Computed values

When the surface reaction Al(CH3)3(ads) + RuCl4(ads) → Al(CH3)3Cl(ads) + RuCl3(ads) on Ru(0001) is calculated with harmonic transition-state theory on RPBE//rev-vdW-DF2 (remark: only an estimate, as no saddle converged), the lg(kf/s⁻¹) at 200 °C, site-normalised, unit coverages is 10.1, the lg(kf/s⁻¹) at 300 °C, site-normalised, unit coverages is 10.6 and the lg(kf/s⁻¹) at 400 °C, site-normalised, unit coverages is 11.0.

We ran harmonic transition-state theory on r2SCAN+rVV10//rev-vdW-DF2 on the reaction Mo((CH3)3CN)2(N(CH3)2)2* → Mo((CH3)3CN)2(CH3NCH2)(N(CH3)2)* + H* on Mo(321) (remark: the same calculation in rev-vdW-DF2 missed its lab check on barriers; only an estimate, as no saddle converged; further bonds break past the saddle) and found that its log10 k_fwd (s⁻¹) at 200 °C is 9.2, its log10 k_fwd (s⁻¹) at 300 °C is 9.8, its log10 k_fwd (s⁻¹) at 400 °C is 10.2, its log10 kb (s⁻¹ per site, unit coverages) at 300 °C is -4.9 and its log10 of the reactive sticking probability at 300 °C is 0.0.

When CH3CH(CH3)NCCH3* → CH3CH(CH3)NCCH2* + H* on Ni/Si-terminated NiSi(111) is calculated with harmonic transition-state theory on optB88-vdW//rev-vdW-DF2 (remark: the same calculation in rev-vdW-DF2 missed its lab check on barriers), the log10 k_fwd (s⁻¹) at 200 °C is 1.4, the log10 k_fwd (s⁻¹) at 300 °C is 3.4, the log10 k_fwd (s⁻¹) at 400 °C is 4.8 and the log10 kb (s⁻¹ per site, unit coverages) at 300 °C is 3.4.

When the reaction MoF2* → MoF* + F* on Si-terminated hexagonal MoSi2(10-11) is calculated with harmonic transition-state theory on rev-vdW-DF2 (remark: this method missed its lab check on barriers; the saddle has no imaginary mode on a rigid slab; the surface itself rearranges; the saddle is mainly another motion than the bond's breaking), the log10 k_fwd (s⁻¹) at 200 °C is 8.3, the log10 k_fwd (s⁻¹) at 300 °C is 9.1, the log10 k_fwd (s⁻¹) at 400 °C is 9.6 and the log10 kb (s⁻¹ per site, unit coverages) at 300 °C is 4.5.

We ran harmonic transition-state theory on rev-vdW-DF2 on CH3C(N)NC(a) → CH3CN(a) + CN(a) on the iridium (111) surface (remark: this method missed its lab check on barriers) and found that its log10 k_fwd (s⁻¹) at 200 °C is 4.0, its log10 k_fwd (s⁻¹) at 300 °C is 5.7, its log10 k_fwd (s⁻¹) at 400 °C is 7.0 and its log10 kb (s⁻¹ per site, unit coverages) at 300 °C is 8.7.

When RhCl(PF3)(a) → RhCl(a) + PF3(a) on the rhodium (111) surface is calculated with harmonic transition-state theory on r2SCAN+rVV10//rev-vdW-DF2 (remark: the same calculation in rev-vdW-DF2 missed its lab check on barriers; the slab's lower magnetic state isn't used), the log10 k_fwd (s⁻¹) at 200 °C is 7.6, the log10 k_fwd (s⁻¹) at 300 °C is 8.6, the log10 k_fwd (s⁻¹) at 400 °C is 9.2 and the log10 kb (s⁻¹ per site, unit coverages) at 300 °C is 10.7.

We ran harmonic transition-state theory on r2SCAN+rVV10//rev-vdW-DF2 on loss of one Cl atom from adsorbed Ti(CH3)Cl2 to the surface, forming Ti(CH3)Cl* and Cl*, on Al-terminated Al3Ti(110) (remark: the same calculation in rev-vdW-DF2 missed its lab check on barriers; may include the slab's own magnetism; no saddle was found on the path) and found that its log10 k_fwd (s⁻¹) at 200 °C is 8.4, its log10 k_fwd (s⁻¹) at 300 °C is 9.3, its log10 k_fwd (s⁻¹) at 400 °C is 10.0 and its log10 kb (s⁻¹ per site, unit coverages) at 300 °C is 13.1.

When the elementary step CpAl(N(CH3)2)2* → CpAl(N(CH3)2)* + N(CH3)2* over NiAl(110) with mixed Al/Ni termination is calculated with harmonic transition-state theory on RPBE//rev-vdW-DF2, the log10 k_fwd (s⁻¹) at 200 °C is 8.1, the log10 k_fwd (s⁻¹) at 300 °C is 9.1, the log10 k_fwd (s⁻¹) at 400 °C is 9.7, the log10 kb (s⁻¹ per site, unit coverages) at 300 °C is 7.1 and the log10 of the reactive sticking probability at 300 °C is -9.3.

When the reaction RhH(PF3)4* → RhH(PF3)3* + PF3* on Si-terminated MnP-type RhSi(011) (axes b < a < c) precovered with 5.1 I per nm² (surface cell area 1.58 nm²) is calculated with harmonic transition-state theory on rev-vdW-DF2 (remark: this method missed its lab check on clean surfaces' barriers; the layer rearranges into a higher form than its reference, and a lower one may exist; the search may have missed a lower arrangement of the layer; may be too fast, as any rise to the separated fragments isn't counted), the log10 k_fwd (s⁻¹) at 200 °C is 1.5, the log10 k_fwd (s⁻¹) at 300 °C is 3.4, the log10 k_fwd (s⁻¹) at 400 °C is 4.8 and the log10 of the reactive sticking probability at 300 °C, assuming no blocking by the layer is -11.1.

We ran harmonic transition-state theory on optB88-vdW//rev-vdW-DF2 on CH2NH2(a) → CH2NH(a) + H(a) on the (110) face of CsCl-prototype RuSi terminated by both Ru and Si (remark: the same calculation in rev-vdW-DF2 missed its lab check on barriers) and found that its log10 k_fwd (s⁻¹) at 200 °C is 1.8, its log10 k_fwd (s⁻¹) at 300 °C is 3.7, its log10 k_fwd (s⁻¹) at 400 °C is 5.1 and its log10 kb (s⁻¹ per site, unit coverages) at 300 °C is 5.2.

When the loss of one F atom from adsorbed PF3 to the Co(0001) surface, leaving PF2* and F* is calculated with harmonic transition-state theory on RPBE//rev-vdW-DF2, the log10 k_fwd (s⁻¹) at 200 °C is 0.3, the log10 k_fwd (s⁻¹) at 300 °C is 2.5, the log10 k_fwd (s⁻¹) at 400 °C is 4.0, the log10 kb (s⁻¹ per site, unit coverages) at 300 °C is 4.4 and the log10 of the reactive sticking probability at 300 °C is -7.2.

We ran harmonic transition-state theory on optB88-vdW//rev-vdW-DF2 on MoOCl2* → MoOCl* + Cl* on the Mo/N-terminated β-Mo2N(001) surface (remark: the same calculation in rev-vdW-DF2 missed its lab check on barriers) and found that its log10 k_fwd (s⁻¹) at 200 °C is 12.4, its log10 k_fwd (s⁻¹) at 300 °C is 12.5, its log10 k_fwd (s⁻¹) at 400 °C is 12.5 and its log10 kb (s⁻¹ per site, unit coverages) at 300 °C is 7.9.

We ran harmonic transition-state theory on optB88-vdW//rev-vdW-DF2 on the loss of one H atom from adsorbed SiH2 to the Cu(111) surface, leaving SiH* and H* (remark: the same calculation in rev-vdW-DF2 missed its lab check on barriers) and found that its log10 k_fwd (s⁻¹) at 200 °C is 10.6, its log10 k_fwd (s⁻¹) at 300 °C is 11.1, its log10 k_fwd (s⁻¹) at 400 °C is 11.4 and its log10 kb (s⁻¹ per site, unit coverages) at 300 °C is 10.9.

We ran harmonic transition-state theory on RPBE//rev-vdW-DF2 on the elementary step *Ti(NH)I3 → *Ti(HI)NI2 on the N/Ti-terminated (100) surface of TiN and found that its log10 k_fwd (s⁻¹) at 200 °C is -11.7, its log10 k_fwd (s⁻¹) at 300 °C is -7.3 and its log10 k_fwd (s⁻¹) at 400 °C is -4.2.

We ran harmonic transition-state theory on RPBE//rev-vdW-DF2 on the reaction Cu(P(CH3)3)(Cp)* → Cu(cyclo[CCHCHCHCH])(P(CH3)3)* + H* on Al-terminated θ-CuAl2(001) and found that its log10 k_fwd (s⁻¹) at 200 °C is 4.3, its log10 k_fwd (s⁻¹) at 300 °C is 5.8, its log10 k_fwd (s⁻¹) at 400 °C is 6.9, its log10 kb (s⁻¹ per site, unit coverages) at 300 °C is 4.5 and its log10 of the reactive sticking probability at 300 °C is -8.5.